DFT results

Formula  Case  Functional  Remark  log10 of the net turnover frequency in s⁻¹ at 150 °C, neglecting competing reactions  log10 of the net turnover frequency in s⁻¹ at 250 °C, neglecting competing reactions  log10 of the net turnover frequency in s⁻¹ at 350 °C, neglecting competing reactions  log10 of the net turnover frequency in s⁻¹ at 450 °C, neglecting competing reactions
methylated amorphous SiO2 (a model of SiOCH), with 2.8 Si-CH3 and 1.4 OH per nm²  reaction O-H* + Hf(MeCp)2Me(OMe) → O-Hf(MeCp)2Me* + MeOH (Hf(MeCp)2Me(OMe) = methoxo(methyl)bis(methylcyclopentadienyl)hafnium), 1.45 nm² cell, gas at 10 Pa  transition-state theory on optB88-vdW//r2SCAN+rVV10  r2SCAN+rVV10 missed its lab check on sticking probabilities; one patch of a glass that a learned potential made; the slab may have a lower form  4.0  2.8  1.7  0.9